Simulation summary

r²SCAN+U run on NaLiMnCl₄ (space group Imma) finished: me* (DOS) = 4.8 m0, Nc at 300 K = 2.6e+20 cm⁻³, splitting between the lowest CB and the next like-spin CB = 0.28 eV, hole effective mass = 18 m0, valence-band density-of-states effective mass = 16 m0, effective density of states in the valence band at 300 K = 1.6e+21 cm⁻³
r2SCAN run on Ba₂Ga₆O₁₁ (space group Pnnm) finished: average Bader charge of Ba = 1.64 e, average Bader charge of Ga = 1.94 e, average Bader charge of O = -1.36 e
r2SCAN run on FeCo₂Pt (space group I4/mmm) finished: cell volume per atom = 12 Å³ per atom
r2SCAN run on FrEuF₃ (space group Pm-3m) finished: magnetization = 0.74 T, P(EF) = 91 %
r²SCAN+rVV10 run on Cs₂FeCrS₄ (space group Fddd) finished: electric field gradient (EFG) Vzz at chromium nuclei = 2.88 ×10²¹ V/m², EFG asymmetry parameter η at the Cr site = 0.21, absolute value of the nuclear quadrupole coupling constant of chromium = 10.4 MHz, highest ν_NQR(Cr) = 5.25 MHz, electric field gradient (EFG) Vzz at sulfur nuclei = -2.72 ×10²¹ V/m², EFG asymmetry parameter η at the S site = 0.87
r2SCAN run on Hf₃WFe₈ (space group R3m) finished: incompressibility = 171 GPa
r2SCAN run on Y4Pt3Au (space group Pmm2) (remark: metallic, and in good metals electrons carry most of the heat) finished: ratio of bulk modulus to shear modulus = 3.25, longitudinal sound velocity = 3.75 km/s, transverse acoustic velocity = 1.75 km/s, Debye sound velocity vD = 1.97 km/s, Debye temperature = 208 K, lower limit of lattice thermal conductivity = 0.51 W/m·K
r2SCAN run on Nb₅Si₂P (space group I4/mcm) finished: reflectance (λ = 450 nm) = 48 %, reflectance (λ = 550 nm) = 51 %, reflectance (λ = 633 nm) = 53 %, reflectance (λ = 650 nm) = 54 %
r2SCAN run on LaRu₂Ge₂B (space group P4/mmm) finished: L* value = 70, colour parameter a* = 3, CIELAB b* = -2, CIE 1976 a,b chroma = 3
HSE06 run on La3Os2O10 (space group C2/m) finished: calculated bandgap energy = 1.2 eV
r2SCAN run on MgCu₂As₂ (space group I4/mmm) finished: absolute value of the nuclear quadrupole coupling constant of copper = 5.19 MHz, highest ν_NQR(Cu) = 2.59 MHz, electric field gradient (EFG) Vzz at arsenic nuclei = 11.6 ×10²¹ V/m², EFG asymmetry parameter η at the As site = 0.00, absolute value of the nuclear quadrupole coupling constant of arsenic = 86.9 MHz, highest ν_NQR(As) = 43.4 MHz
r²SCAN+U+rVV10 run on NaBiVCl₆ (space group P-31c) finished: me* (DOS) = 2.6 m0, Nc at 300 K = 1.1e+20 cm⁻³, splitting between the lowest CB and the next like-spin CB = 0.00 eV, E_CBM(opposite spin) − E_CBM = 0.04 eV, hole effective mass = 12 m0, valence-band density-of-states effective mass = 5.9 m0
r2SCAN run on GdRu₄Sn₆ (space group I-42m), recoil-free γ-ray resonance absorption by tin-119 finished: average Mössbauer isomer shift (IS) referenced to CaSnO₃ or SnO₂ = 1.87 mm/s
r2SCAN run on Sc₂Ni₂In (space group Cmmm) finished: Sc 3d partial density of states at the Fermi level per eV per Sc atom = 0.56, Ni 3d partial density of states at the Fermi level per eV per Ni atom = 0.42, In 5s partial density of states at the Fermi level per eV per In atom = 0.035, In 5p partial density of states at the Fermi level per eV per In atom = 0.45
r2SCAN run on Ti₂Pd₂GaBi (space group I-42d) finished: effective hole mass parallel to the ab plane = 1.4 m0, m*h,∥c = 1.4 m0
r2SCAN run on Sc2Pd2Si3 (space group Cmcm) finished: elastic constant C11 = 207 GPa, elastic constant C12 = 82.8 GPa, elastic constant C13 = 87.5 GPa, elastic constant C22 = 258 GPa, elastic constant C23 = 93.5 GPa, elastic constant C33 = 260 GPa